Calculated properties

Σ3 (111)[1-10] symmetric tilt grain boundary in L12 Al3Sc | GGA-PBEsol (remark: not checked against measurements; sensitive to the k-points) | grain boundary energy: 0.074 J/m²
Σ13 (320)[001] symmetric tilt grain boundary in diamond-cubic Si | HSE (remark: not checked against measurements) | grain boundary energy: 0.641 J/m²
the Σ11 (995)/(-3 -3 13)[1-10] asymmetric tilt grain boundary in fcc Rh | RPBE (remark: the same calculation in r2SCAN missed its lab check; a lower structure may exist; may depend on the cell's size) | grain boundary energy: 0.995 J/m²
the (323) twin boundary in β-Sn | GGA-PBEsol (remark: the same calculation in r2SCAN missed its lab check; a lower structure may exist; may depend on the cell's size; the boundary is a wide layer; sensitive to the k-points) | grain boundary energy: 0.354 J/m²
hcp-Zr symmetric tilt GB, GB plane (11-21), tilt axis [1-100] | RPBE (remark: the same calculation in r2SCAN missed its lab check) | grain boundary energy: 0.243 J/m²
twin boundary on the (211) plane of MnP-type NiSi | r²SCAN (remark: not checked against measurements) | grain boundary energy: 0.635 J/m² | excess volume per area: 0.07 Å
Σ41 (338)[1-10] symmetric tilt grain boundary in bcc Nb | GGA-PBEsol (remark: the same calculation in r2SCAN missed its lab check; may depend on the cell's size) | grain boundary energy: 1.031 J/m²
Σ31 (7-32)[11-2] symmetric tilt grain boundary in fcc Ir | r²SCAN (remark: this method missed its lab check) | grain boundary energy: 1.706 J/m² | excess volume per area: 0.26 Å
(50-52) twin plane in WC-type WC | GGA-PBEsol (remark: not checked against measurements) | grain boundary energy: 3.498 J/m²
the asymmetric 33.6° grain boundary (-2 -13 5)/(-3 -3 2) (Σ33) in CsCl-type RuAl | RPBE (remark: not checked against measurements) | grain boundary energy: 1.49 J/m²
the asymmetric 19.1° tilt grain boundary about [0001], (2 -3 1 0)/(1 -1 0 0) in hcp Ru | RPBE (remark: not checked against measurements) | grain boundary energy: 1.84 J/m²
Σ33 [1-10](441) symmetric tilt boundary in NiAl (CsCl structure) | RPBE (remark: not checked against measurements) | grain boundary energy: 1.123 J/m²
Σ13 (31-40) twin boundary in WC-type TaN | GGA-PBEsol (remark: not checked against measurements; a lower structure may exist) | grain boundary energy: 2.083 J/m²
Σ67 (337)[1-10] symmetric tilt grain boundary in fluorite NiSi2 | GGA-PBEsol (remark: not checked against measurements; a lower structure may exist; may depend on the cell's size) | grain boundary energy: 0.746 J/m²
Σ3 [1-10] asymmetric tilt grain boundary with (110)/(114) boundary planes in fcc Cu | GGA-PBEsol (remark: the same calculation in r2SCAN missed its lab check) | grain boundary energy: 0.489 J/m²
Σ99 (771)[1-10] STGB in FCC aluminum | RPBE (remark: the same calculation in r2SCAN missed its lab check) | grain boundary energy: 0.341 J/m²